First-principles data

| Crystal | Space group | Functional | Result |
|---|---|---|---|
| YRh4B4 | P42/n | DFT (r2SCAN) | interband ε2 (0.5 eV) 54; interband ε2 (0.75 eV) 33; interband ε2 (1 eV) 24; interband ε2 (1.25 eV) 22; interband ε2 (1.5 eV) 22; interband ε2 (2 eV) 21 |
| Au7ZnIn2Sb2 | I4/mmm | DFT (r2SCAN) | interband ε2 (3 eV) 7.2; interband ε2 (5 eV) 4.0 |